First-principles data

We ran r2SCAN+rVV10 on a (001)-oriented surface of Cu1 La3 Sn2 in Pnma and found that its vacuum work function is 3.41 eV.
We ran DFT (r2SCAN) on a (112)-oriented surface of Ge1 Mn2 Ni5 in P4/mmm and found that its vacuum work function is 4.71 eV.
When a (114)-oriented surface of Al5 Ni2 Zr1 in I4/mmm (non-spin-polarized) is calculated with DFT (r2SCAN), the vacuum work function is 4.49 eV.
When the (102) surface of Sc2Pt in Pnma is calculated with DFT (r2SCAN), the vacuum work function is 3.02 eV.
When a (111)-oriented surface of Al1 Nb1 Pd6 in P4/mmm is calculated with DFT (r2SCAN), the vacuum work function is 4.65 eV.
We ran DFT (r2SCAN) on a (100)-oriented surface of Al8 Fe5 in I4̄3m and found that its vacuum work function is 4.06 eV.
We ran DFT (r2SCAN) on a (110)-oriented surface of Cr3Si-type trimolybdenum silicide and found that its vacuum work function is 4.58 eV.
When a (011̄2)-oriented surface of C1 Sc3 in P3̄m1 is calculated with r2SCAN+rVV10, the vacuum work function is 3.08 eV.